First-principles data

With PBEsol on r2SCAN+rVV10 geometries, we obtain for a free-standing (001) film of 6 cation layers cut from polar orthorhombic (Pca21) Hf0.5Zr0.5O2 (polar axis c, Hf and Zr in alternate planes, 1×2 cell, with 2 × (OH⁻ added on the positive face and H⁺ added on the negative face), doped with 1 La for Hf and 1 interstitial H per 53 Å² cell, dopants in the middle layers) (remark: not checked against measurements; includes a lasting rearrangement of the host; sensitive to the arrangement of H; its sign can depend on which middle layer the dopants took) a doping-induced change in the vacuum level difference (positive polar surface minus negative polar surface) of -0.97 eV.
With r2SCAN+rVV10, we obtain for a free-standing HfO2 slab (parent phase: polar orthorhombic Pca21, orientation: (001), cation layers: 6) (polar axis c, 1×2 cell, with 2 × (OH⁻ added on the positive face and H⁺ added on the negative face), doped with 1 La for Hf and 1 interstitial H per 52 Å² cell, dopants in the outermost cation layer at the polarization's positive face) (remark: not checked against measurements; includes a lasting rearrangement of the host; sensitive to the arrangement of H) a doping-induced change in the vacuum level difference (positive polar surface minus negative polar surface) of -0.39 eV.
Calculations on a free-standing HfO2 slab (parent phase: polar orthorhombic Pca21, orientation: (001), cation layers: 6) (polar axis c, 1×2 cell, with 2 × (OH⁻ added on the positive face and H⁺ added on the negative face), doped with 1 Al for Hf and 1 F for O per 52 Å² cell, dopants in the middle layers) with LDA on r2SCAN+rVV10 geometries (remark: not checked against measurements; sensitive to the arrangement of H; its sign can depend on which middle layer the dopants took) yield a doping-induced change in the vacuum level difference (positive polar surface minus negative polar surface) of 0.03 eV.
Calculations on a free-standing (001) film of 6 cation layers cut from polar orthorhombic (Pca21) HfO2 (polar axis c, 1×2 cell, with 2 × (OH⁻ added on the positive face and H⁺ added on the negative face), doped with 2 Sm for Hf and 1 O vacancy per 52 Å² cell, dopants in the outermost cation layer at the polarization's positive face) with LDA on r2SCAN+rVV10 geometries (remark: not checked against measurements; includes a lasting rearrangement of the host; sensitive to the arrangement of H) yield a doping-induced change in the vacuum level difference (positive polar surface minus negative polar surface) of -0.34 eV.
With r2SCAN+rVV10, we obtain for a free-standing Hf0.5Zr0.5O2 slab (parent phase: polar orthorhombic Pca21, orientation: (001), cation layers: 6) (polar axis c, Hf and Zr in alternate planes, 1×2 cell, with 2 × (OH⁻ added on the positive face and H⁺ added on the negative face), doped with 1 Si for Hf per 53 Å² cell, dopants in the outermost cation layer at the polarization's positive face) (remark: not checked against measurements; sensitive to the arrangement of H) a doping-induced change in the vacuum level difference (positive polar surface minus negative polar surface) of -0.15 eV.